DFT results

B1WC gives the point defect As_Se (site 2 of 2) in Ca2MgSe3 in Immm, no. 71 (site fraction 1/15) a computed largest energy gap near the Fermi level of 1.758 eV, a computed gap between the highest occupied and lowest unoccupied levels of 0.819 eV, a total spin magnetic moment of the cell of 1 μ_B and a maximum spin magnetic moment on a single atom of 0.292 μ_B.
r2SCAN meta-GGA gives the cobalt phosphoselenide(001) surface in Pbca, no. 61 (d_slab = 16.6 Å) a CBM depth below vacuum of 4.57 eV.